Computed values

Sc2Mn4SiGeC2 (Amm2, #38), under +6.75% shear between [100] and [001]; r²SCAN; average nearest-neighbor distance ⟨dNN⟩: 2.049 Å; shortest C–X distance (X in the first shell): 1.785 Å; maximum distance from C to its first-shell neighbors: 1.816 Å
La2CdZnP2O2 (P-4m2, #115), in the La2CdZnAs2O2 lattice; PBEsol; average nearest-neighbor distance ⟨dNN⟩: 2.493 Å; ⟨dNN⟩ (P site, 4-fold coordination): 2.602 Å